According to r²SCAN, hexagonal MgCo2 (#194) has a formation energy of 0.01 eV/atom.
According to r²SCAN, orthorhombic Hf4AlC2 (#63) has a formation energy of -0.74 eV/atom.
At the HSEsol level, rhombohedral MgAuInS3 (#160) shows a formation energy of -0.83 eV/atom.
According to r²SCAN, rhombohedral VMo8Fe (#160) has a formation energy of 0.02 eV/atom.
At the r2SCAN+rVV10 level, orthorhombic (NO)(BF4) (#19) shows a formation energy of -2.07 eV/atom.
At the HSE level, tetragonal OsB4 (#137) shows a formation energy of -0.10 eV/atom.
According to r²SCAN, ScSiSe3 (R-3) has a formation energy of -1.22 eV/atom.
According to r2SCAN+rVV10, tetragonal Pm3S4 (#122) has a formation energy of -2.39 eV/atom.
According to r²SCAN, chalcopyrite BeSnAs2 (I-42d) has a formation energy of -0.25 eV/atom.
According to HSEsol, tetragonal ordered Ga0.625Al0.375As (#81) has a formation energy of -0.51 eV/atom.
According to r²SCAN, orthorhombic PtSnO4 (#62) has a formation energy of -1.14 eV/atom.
According to r²SCAN, orthorhombic V4O9 (#62) has a formation energy of -2.55 eV/atom.
At the r²SCAN level, orthorhombic AlP (#55) shows a formation energy of -0.70 eV/atom. Experimentally, AlP (F-43m) has a formation enthalpy of -166.5 kJ/mol (single crystal, 298 K).
According to r2SCAN+U, monoclinic Na2CuTiO4 (#12) has a formation energy of -2.17 eV/atom.
At the HSEsol level, InGa3Al4I16 (P2) shows a formation energy of -0.65 eV/atom.
According to r²SCAN, tetragonal Mn2CoAl3 (#123) has a formation energy of -0.38 eV/atom.